DFT results

formula & space group & case & theory & remark & result \\
\hline
wurtzite AlN & P63mc & W on Al's site, charge +1, spin 1, about C3v symmetry, nucleus: N with 4 Al at 1.91 to 1.99 Å and 1 W at 2.72 Å, 2.72 Å from the atom with the most spin & DD-PBE0 on HSE06 geometries & - & isotropic hyperfine parameter A$_{iso}$ of ¹⁴N -0.43 MHz; nitrogen-14 anisotropic hyperfine parameter (A∥ − a)/2 -0.10 MHz; C$_Q$(¹⁴N) 0.99 MHz; spin density integrated over the atom's Voronoi cell 0.010 electrons \\
hexagonal boron nitride & - & Al$_{B}$–N$_{B}$ center, at the measured lattice, charge -1, spin 1/2, about C1 symmetry, nucleus: N with 3 B at 1.43 to 1.48 Å, 1.48 Å from the atom with the most spin, the lower in isotropic coupling's size of 2 such & PBEsol on HSE06 geometries & this charge is never the stable one; a lower, rearranged state exists & isotropic hyperfine parameter A$_{iso}$ of ¹⁴N 8.43 MHz; nitrogen-14 anisotropic hyperfine parameter (A∥ − a)/2 2.06 MHz; C$_Q$(¹⁴N) -0.48 MHz; spin density integrated over the atom's Voronoi cell 0.045 electrons \\
wurtzite gallium(III) nitride & P6$_3$mc, no. 186 & Fe$_{Ga}$–N$_{i}$ center, charge 0, spin 2, about Cs symmetry, nucleus: N with 3 Ga at 1.92 to 1.95 Å and 1 Fe at 1.99 Å, 1.99 Å from the atom with the most spin, mean of 2 alike & r2SCAN on HSE06 geometries & in a test radical the isotropic part was over 25% off the all-electron value & isotropic hyperfine parameter A$_{iso}$ of ¹⁴N 6.26 MHz; nitrogen-14 anisotropic hyperfine parameter (A∥ − a)/2 0.97 MHz \\
β-silicon nitride & - & Rh$_{Si}$ defect, charge -1, spin 1, about C1 symmetry, nucleus: N with 2 Si at 1.65 to 1.66 Å and 1 Rh at 2.05 Å, 2.05 Å from the atom with the most spin & HSE & - & isotropic hyperfine parameter A$_{iso}$ of ¹⁴N 14.9 MHz; nitrogen-14 anisotropic hyperfine parameter (A∥ − a)/2 3.36 MHz; C$_Q$(¹⁴N) -1.67 MHz; EFG asymmetry parameter η 0.18; spin density integrated over the atom's Voronoi cell 0.172 electrons; spin-up minus spin-down s occupation in the atom's PAW sphere 0.011 electrons \\